DFT results

Task: estimate the rev-vdW-DF2 result for nitrogen adatom on oxygen-precovered iridium (111) (9.7 × 10¹⁴ O atoms/cm²) (simulation cell of 1.03 nm² in the surface plane) (remark: the layer rearranges into a higher form than its reference, and a lower one may exist; the search may have missed a lower arrangement of the layer).
Answer: d(N_ads–Ir_surf), shortest 1.98 Å